RuCu (I41/amd) / PBEsol / lowest optical phonon frequency at Γ (imaginary shown as negative): 176.8 cm-1 / ρph(300 K) in the ab plane: 20.02 uOhm cm / phonon-induced electrical resistivity in the c direction at 300 K: 31.06 uOhm cm / e-ph coupling constant: 0.575 / electron MFP at 300 K: 3.237 nm
In4SnO8 (C2/m), -2.4% uniaxial strain along [001], other dimensions held / PBEsol / ΔE vs. the undeformed cell: 4.530 meV atom⁻¹ / σ (uniaxial, tension positive): -4.150 GPa
diindium trisulfide (No. 12) / M08-HX / calculated minimum vertical band gap: 4.327 eV; vs lab value: In2S3 (β, I41/amd): smallest direct gap = 2.03 eV (300 K, optical)
Ba2Ca4HfO8 (I4/mmm) / HSE06 (remark: doubtful: the cell and its end members may not have kept one structure) / mixing energy relative to Ba6HfO8 and Ca6HfO8 in the Fm-3m structure: 139.8 meV atom⁻¹
L10 PtCo, ε_[110] = -1.2%, uniaxial / BEEF-vdW (remark: without LO-TO splitting) / maximum zone-center phonon frequency (no LO-TO splitting): 206 cm-1
AlLi2BaS4 (No. 23), in the BaAg2AlS4 lattice / PBEsol / D(E) averaged from about 0.2 eV below to about 0.2 eV above EF: 0.948 states/eV per atom
HfCuIn (P63mc) / PBEsol / D(E) averaged from about 0.2 eV below to about 0.2 eV above EF: 0.270 states/eV per atom
Ti3P4 (Pnma) / r2SCAN / D(E) averaged from about 0.4 eV below to about 0.4 eV above EF: 0.422 states/eV per atom